Simulation summary

When Ca2AuSb (Fm-3m) is calculated with PET-OMAD, Reuss's bound at 300 K (on a structure that the potential relaxed and DFT didn't), the Reuss bulk modulus at 300 K by a learned potential is 44 GPa.
When GaIn2Pt2Pd (Cmmm, orthorhombic) is calculated with r²SCAN+rVV10, the density is 11.35 g/cm³, the energy above competing phases is 115 meV/atom, the cohesive energy is 4.69 eV/atom and the states at Fermi level is 0.25 per eV per atom.
We ran r2SCAN on Re2Lu5C7 (Cmmm, orthorhombic) and found that its shear modulus is 111.2 GPa and its Young's modulus is 276 GPa.
We ran PBEsol on BaIn2O4 (Fd-3m) and found that its density is 6.41 g/cm³.
When Th2RuN3 (Immm) is calculated with r2SCAN, the density is 11.35 g/cm³, the cohesive energy is 6.86 eV/atom and the states at Fermi level is 0.256 per eV per atom.
We ran r2SCAN on BaNa2Rb2P2 (R-3m, rhombohedral) and found that its volume is 31 Å³/atom.
When Sn2Al3Zn3Li12 (R3m, rhombohedral) is calculated with r2SCAN, the volume is 16 Å³/atom.
When GaMoZr (I4/mmm, tetragonal) is calculated with r2SCAN, the density is 8.00 g/cm³, the cohesive energy is 5.18 eV/atom and the states at Fermi level is 0.419 per eV per atom.